Computed values

bare Cu(111) surface, Cl atom (bonded to 3 Cu of the surface) of the adsorbed product of the step MoCl5 → MoCl4* + Cl*, coverage 1.14 per nm² by PBEsol ΔSCF on r2SCAN+rVV10 geometries (remark: not checked against measurements; the product may have lower forms) → core-level Cl 2p3/2 binding-energy shift (relative to Cl bonded to H in gaseous HCl, after adding the adsorbate-free surface's work function) -4.09 eV
bare W(110) surface, Cl atom (in Cl4Mo; bonded to Mo, and to 3 W of the surface; one of 2 alike) of the adsorbed product of the step MoCl5 → MoCl4* + Cl*, coverage 0.88 per nm² by r2SCAN ΔSCF on r2SCAN+rVV10 geometries (remark: not checked against measurements; the product may have lower forms) → core-level Cl 2p3/2 binding-energy shift (relative to Cl bonded to H in gaseous HCl, after adding the adsorbate-free surface's work function) -2.86 eV, initial-state part of the Cl 2p3/2 shift (relative to Cl bonded to H in gaseous HCl, after adding the adsorbate-free surface's work function) 1.58 eV, final-state (screening) part of the Cl 2p3/2 shift (relative to Cl bonded to H in gaseous HCl, after adding the adsorbate-free surface's work function) -4.44 eV
bare Pd(111) surface, Cl atom (in ClMoO2; bonded to Mo, and to Pd of the surface) of the adsorbed product of the step MoO2Cl2 → MoO2Cl* + Cl*, coverage 0.95 per nm² by r2SCAN ΔSCF on r2SCAN+rVV10 geometries (remark: not checked against measurements; the product may have lower forms) → core-level Cl 2p3/2 binding-energy shift (relative to Cl bonded to Mo in gaseous MoO2Cl2, after adding the adsorbate-free surface's work function) -2.84 eV, initial-state part of the Cl 2p3/2 shift (relative to Cl bonded to Mo in gaseous MoO2Cl2, after adding the adsorbate-free surface's work function) -0.12 eV, final-state (screening) part of the Cl 2p3/2 shift (relative to Cl bonded to Mo in gaseous MoO2Cl2, after adding the adsorbate-free surface's work function) -2.72 eV
bare Ru(0001), Cl atom (bonded to Mo, and to Ru of the surface; one of 2 alike) of intact adsorbed MoCl5, coverage 0.99 per nm² by PBEsol ΔSCF on r2SCAN+rVV10 geometries (remark: not checked against measurements) → core-level Cl 2p3/2 binding-energy shift (relative to Cl bonded to H in gaseous HCl, after adding the adsorbate-free surface's work function) -3.48 eV
F-terminated Si(100)-(2×1) (one F per dimer atom), Cl atom (in BCl2; bonded to B; one of 2 alike) of reacted BCl3 (split into BCl2F (with F from the slab, with no bond to the surface) and Cl (on Si)), coverage 0.85 per nm² by PBEsol ΔSCF on r2SCAN+rVV10 geometries (remark: not checked against measurements; other products may be lower) → core-level Cl 2p3/2 binding-energy shift (relative to Cl bonded to B in gaseous BCl3) -0.83 eV
surface-hydroxylated (0001) α-Al2O3 (areal density of bridging OH = 15.3 nm⁻²), Cl atom (in Cl5Si2; bonded to Si; accepting an H bond from O; Cl-Si 2.10 Å; one of 2 alike) of the adsorbed product of the step O-H* + Si2Cl6 → O-Si(SiCl3)Cl2* + HCl (SiCl3 = trichlorosilyl), coverage 0.73 per nm² by HSE06 ΔSCF on r2SCAN+rVV10 geometries (remark: not checked against measurements; the product may have lower forms) → core-level Cl 2p3/2 binding-energy shift (relative to Cl bonded to Si in gaseous Si2Cl6) -3.16 eV
amorphous SiO2 with 4.1 F per nm², Cl atom (in BCl2; bonded to B; one of 2 alike) of reacted BCl3 (split into BCl2 (on O) and Cl (on Si)), coverage 0.69 per nm² by r2SCAN ΔSCF on r2SCAN+rVV10 geometries (remark: not checked against measurements; one small patch, and a learned potential made the glass; the surface is metastable, as it has a lower form; other products may be lower) → core-level Cl 2p3/2 binding-energy shift (relative to Cl bonded to B in gaseous BCl3) -0.58 eV, initial-state part of the Cl 2p3/2 shift (relative to Cl bonded to B in gaseous BCl3) 0.01 eV, final-state (screening) part of the Cl 2p3/2 shift (relative to Cl bonded to B in gaseous BCl3) -0.59 eV
Si3N4(0001) (β phase, NH2: 6.0 nm⁻², NH: 6.0 nm⁻²), Cl atom (in AlCl2H5HfN3; bonded to Al) of the adsorbed product of the step Hf-N-H* + AlCl3 → Hf-N-AlCl2* + HCl (earlier: HfCl4 binds at N-H and loses Cl as HCl, then NH3 replaces the grafted group's Cl with NH2, releasing HCl (three times)), coverage 0.67 per nm² by PBEsol ΔSCF on r2SCAN+rVV10 geometries (remark: not checked against measurements; the product may have lower forms) → core-level Cl 2p3/2 binding-energy shift (relative to Cl bonded to Al in gaseous AlCl3) -3.84 eV
bare Rh(111) surface, Cl atom (bonded to Al) of intact adsorbed AlCl3, coverage 1.01 per nm² by r2SCAN ΔSCF on r2SCAN+rVV10 geometries (remark: not checked against measurements; at best metastable, as a reacted form is lower) → core-level Cl 2p3/2 binding-energy shift (relative to Cl bonded to Al in gaseous AlCl3, after adding the adsorbate-free surface's work function) -3.18 eV, initial-state part of the Cl 2p3/2 shift (relative to Cl bonded to Al in gaseous AlCl3, after adding the adsorbate-free surface's work function) -0.99 eV, final-state (screening) part of the Cl 2p3/2 shift (relative to Cl bonded to Al in gaseous AlCl3, after adding the adsorbate-free surface's work function) -2.19 eV
(001)-oriented monoclinic HfO2 after surface hydroxylation (7.6 × 10¹⁴ OH/cm² in bridging sites), Cl atom (in Cl4Ta; bonded to Ta; one of 2 alike) of the adsorbed product of the step O-H* + TaCl5 → O-TaCl4* + HCl, coverage 0.95 per nm² by r2SCAN ΔSCF on r2SCAN+rVV10 geometries (remark: not checked against measurements; the product may have lower forms) → core-level Cl 2p3/2 binding-energy shift (relative to Cl bonded to Ta in gaseous TaCl5, the mean over its unlike such atoms) -2.15 eV, initial-state part of the Cl 2p3/2 shift (relative to Cl bonded to Ta in gaseous TaCl5, the mean over its unlike such atoms) -1.18 eV, final-state (screening) part of the Cl 2p3/2 shift (relative to Cl bonded to Ta in gaseous TaCl5, the mean over its unlike such atoms) -0.97 eV
Mo(110) with half a monolayer of O adsorbed at three-fold hollows in a (2×1) pattern, Cl atom (bonded to Ti; one of 2 alike) of intact adsorbed TiCl4, coverage 0.89 per nm² by RPBE ΔSCF on r2SCAN+rVV10 geometries (remark: not checked against measurements; partly dissociated, with a bond stretched by over 18%; at best metastable, as a reacted form is lower) → core-level Cl 2p3/2 binding-energy shift (relative to Cl bonded to Ti in gaseous TiCl4, after adding the adsorbate-free surface's work function) -3.04 eV
bare a-InGaZnO4, Cl atom (bonded to Si; Cl-Si 2.12 Å; one of 3 alike) of intact adsorbed Si2Cl6, coverage 0.86 per nm² by r2SCAN ΔSCF on r2SCAN+rVV10 geometries (remark: not checked against measurements; one small patch, and a learned potential made the glass; at best metastable, as a reacted form is lower) → core-level Cl 2p3/2 binding-energy shift (relative to Cl bonded to Si in gaseous Si2Cl6) -1.48 eV, initial-state part of the Cl 2p3/2 shift (relative to Cl bonded to Si in gaseous Si2Cl6) -0.20 eV, final-state (screening) part of the Cl 2p3/2 shift (relative to Cl bonded to Si in gaseous Si2Cl6) -1.28 eV
bare C54-TiSi2(001), Cl atom (bonded to Ti of the surface; one of 2 alike) of reacted SiH2Cl2 (split into SiH2 (on Si and Ti) and 2 × Cl (on Ti)), coverage 0.64 per nm² by r2SCAN ΔSCF on r2SCAN+rVV10 geometries (remark: not checked against measurements; the thin slab distorts; the surface is metastable, as it has a lower form; other products may be lower) → core-level Cl 2p3/2 binding-energy shift (relative to Cl bonded to Si in gaseous SiH2Cl2, after adding the adsorbate-free surface's work function) -4.70 eV, initial-state part of the Cl 2p3/2 shift (relative to Cl bonded to Si in gaseous SiH2Cl2, after adding the adsorbate-free surface's work function) -1.66 eV, final-state (screening) part of the Cl 2p3/2 shift (relative to Cl bonded to Si in gaseous SiH2Cl2, after adding the adsorbate-free surface's work function) -3.04 eV
pristine Cu2O (111) facet, Cl atom (in Cl3Hf; bonded to Hf) of the adsorbed product of the step HfCl4 → HfCl3* + Cl*, coverage 0.81 per nm² by PBEsol ΔSCF on r2SCAN+rVV10 geometries (remark: not checked against measurements; another termination may be more stable; the surface is metastable, as it has a lower form; the product may have lower forms; less sure, as electrons probably drifted into a level that the hole pulls down) → core-level Cl 2p3/2 binding-energy shift (relative to Cl bonded to Hf in gaseous HfCl4) -2.59 eV
clean NiSi(010) (Pnma setting, b the shortest axis), Cl atom (bonded to Al, and to Si of the surface) of intact adsorbed AlMe2Cl, coverage 0.89 per nm² by PBEsol ΔSCF on r2SCAN+rVV10 geometries (remark: not checked against measurements; the thin slab distorts; the surface is metastable, as it has a lower form; at best metastable, as a reacted form is lower) → core-level Cl 2p3/2 binding-energy shift (relative to Cl bonded to Al in gaseous AlMe2Cl, after adding the adsorbate-free surface's work function) -1.23 eV
bare Ir(111), Cl atom (bonded to 3 Ir of the surface) of reacted ClF3 (split into Cl (on Ir) and 3 × F (on Ir)), coverage 0.98 per nm² by RPBE ΔSCF on r2SCAN+rVV10 geometries (remark: not checked against measurements; other products may be lower) → core-level Cl 2p3/2 binding-energy shift (relative to Cl bonded to 3 F in gaseous ClF3, after adding the adsorbate-free surface's work function) -8.30 eV